Calculations on NbTi5 (Pmm2, No. 25) (under biaxial strain of -2% in the (001) plane) with PBEsol yield a unit-cell edge length a of 2.721 Å, a b lattice parameter of 4.469 Å, a c-axis lattice parameter of 8.038 Å, a ρ_calc of 5.644 g/cm3, an average nearest-neighbour interatomic distance of 2.639 Å and a shortest Ti nearest-neighbour distance of 2.583 Å.

With PBE, we obtain for ordered Sn0.4Ge0.6Te (Cm, No. 8) ((001) plane strained biaxially by +2.4%, remaining dimensions unchanged) a calculated lowest direct bandgap of 0.616 eV.